DFT results

- wurtzite AlN co-doped with 12.5% Mg and 12.5% Zr on the cation sublattice, with the dopants forming complete columns along the c axis, unstressed, Al36Mg6Zr6N48 simulation cell, polarization switching of 48 f.u. along the lowest unconstrained path identified: r2SCAN+rVV10 cell volume per cation at the saddle point 22.58 Å3, c/a (TS) 1.553, theoretical energy gap (at the transition state) 3.09 eV
- cation–anion co-doped tetragonal Hf0.5Zr0.5O2 (P42/nmc) with Ta on 12.5% of cation sites and N on 6.25% of anion sites, σ = 0, single SQS configuration, Hf14Zr14Ta4O60N4: r2SCAN+rVV10 (remark: the tetragonal cell is distorted, and is tetragonal only on average; the atoms moved further after the cell was relaxed, which leaves some stress) volume per cation 33.39 Å3
- zinc blende polymorph of AlN with an anion-site As fraction of 4.17%, supercell of Al48N46As2, σ_ij = 0 for all components: r2SCAN+rVV10 volume per cation 21.53 Å3
- polar orthorhombic (Pca21) HfO2 with Ti on 12.5% of the cation sites, (001) film, -2% biaxial strain, Hf28Ti4O64 SQS cell, homogeneous polarization switching via Pbcm with O crossing the cation planes: r2SCAN+rVV10 cell volume per cation at the saddle point 31.43 Å3, theoretical energy gap (at the transition state) 3.43 eV
- Gd:Hf0.5Zr0.5O2 in the antipolar Pbca phase, 12.5 cation% Gd, with compensating V_O on 3.12% of O sites, epitaxially strained to the (001) plane of the polar phase at 0% biaxial strain, in its own lowest-energy orientation, single Hf14Zr14Gd4O62 SQS: r2SCAN+rVV10 volume per cation 34.36 Å3, σ_in-plane, mean (+ tensile, − compressive) 0.6 GPa
- Hf0.5Zr0.5O2 in space group Pca2₁ (No. 29), epitaxially strained to the (101) plane of the polar phase at -3% biaxial strain, in its own lowest-energy orientation, single Hf16Zr16O64 SQS: r2SCAN+rVV10 volume per cation 32.38 Å3, σ_in-plane, mean (+ tensile, − compressive) -13.2 GPa
- polar o-Hf0.5Zr0.5O2 with 3.12% of the cations replaced by Ba and 1.56% of the O sites left vacant as compensation, (111) film, +1% biaxial strain, Zr16Hf15BaO63 SQS cell, homogeneous polarization switching via Pbcm with O crossing the cation planes: r2SCAN+rVV10 cell volume per cation at the saddle point 33.63 Å3, theoretical energy gap (at the transition state) 4.07 eV
- Ti-substituted Hf0.5Zr0.5O2 (monoclinic, P21/c) with a Ti cation fraction of 12.5%, epitaxially strained to the (111) plane of the polar phase at +2% biaxial strain, in its own lowest-energy orientation, single Hf14Zr14Ti4O64 SQS: r2SCAN+rVV10 volume per cation 32.93 Å3, σ_in-plane, mean (+ tensile, − compressive) -1.9 GPa
- wurtzite ZnS with Mg on 41.7% of the cation sites, stress-free, one quasi-random Zn28Mg20S48 cell, lowest unconstrained path found for polarization reversal in 48 formula units: r2SCAN+rVV10 cell volume per cation at the saddle point 42.20 Å3, c/a (TS) 1.632, theoretical energy gap (at the transition state) 3.04 eV
- wurtzite-structure AlN containing 16.7 at.% magnesium and 16.7 at.% silicon relative to total cations, (0001) film, -2% biaxial strain, Al32Mg8Si8N48 SQS cell, homogeneous polarization switching via the h-BN-like structure: r2SCAN+rVV10 cell volume per cation at the saddle point 18.96 Å3, c/a (TS) 1.538, theoretical energy gap (at the transition state) 3.58 eV
- Gd-doped layered hexagonal GaN (33.3% of cation sites, layers held flat), ε_xx = ε_yy = +3% referred to the wurtzite phase's (0001) plane, one SQS realization, Ga32Gd16N48: r2SCAN+rVV10 volume per cation 26.62 Å3, c/a lattice parameter ratio 1.426, σ_in-plane, mean (+ tensile, − compressive) -3.0 GPa
- Si-doped wurtzite AlN with Si on 6.25% of cation sites and charge-compensating vacancies on 2.08% of cation sites, (0001) layer, -1% biaxial strain, one quasi-random Al44Si3N48 structure, lowest polarization-inversion path found with no constraint on the path, 48 formula units: r2SCAN+rVV10 cell volume per cation at the saddle point 20.59 Å3, c/a (TS) 1.653, theoretical energy gap (at the transition state) 3.39 eV
- rock-salt AlN co-doped with 16.7 at.% Ca and 16.7 at.% Ge (cation basis), σ = 0, single SQS configuration, Al32Ca8Ge8N48: r2SCAN+rVV10 volume per cation 19.07 Å3
- rock salt GaN with Zn on 37.5% of the cation sites and W on 12.5% of the cation sites, stress-free, one quasi-random Ga24Zn18W6N48 cell: r2SCAN+rVV10 volume per cation 20.57 Å3
- polar o-HfO2 with 12.5% of the cations replaced by Ho and 3.12% of the O sites left vacant as compensation, σ = 0, single SQS configuration, Hf28Ho4O62: r2SCAN+rVV10 volume per cation 33.86 Å3, mean polar displacement of the anions from their fluorite sites 0.243 Å
- Si-doped layered hexagonal Al0.75Sc0.25N with charge-compensating cation vacancies (Si on 6.25%, vacancies on 2.08% of cation sites), layers held flat, ε_xx = ε_yy = -3% referred to the wurtzite phase's (0001) plane, one SQS realization, Al32Sc12Si3N48: r2SCAN+rVV10 volume per cation 19.84 Å3, c/a lattice parameter ratio 1.514, σ_in-plane, mean (+ tensile, − compressive) -42.5 GPa